With r²SCAN, we obtain for CaBiSe₂Br in C2/m, no. 12 a magnetic moment of 0.00 μB per atom. Calculations on CdBe3S4 in R3m with r²SCAN yield a bulk modulus of 82 GPa. With r²SCAN, we obtain for MgFe2Mo2O8Cl2 in C2/m a shear modulus of 23 GPa and a Young's modulus of 61 GPa. Calculations on B1 GaN with HSE yield a computed band gap of 1.94 eV. When GaN (hexagonal, P63mc) is measured, the band gap is 3.44 eV (298 K).